First-principles data

ordered In$_{0.75}$Ga$_{0.25}$P$_{0.5}$Sb$_{0.5}$ (C2/m) was studied in r2SCAN+SOC, where its mean atomic volume equals 23 Å³/atom.
RaCaPd$_{2}$O$_{6}$ (P3m1) was studied in r2SCAN+D3(BJ) (remark: without LO-TO splitting), where its ω$_{max}$(Γ) equals 636 1/cm.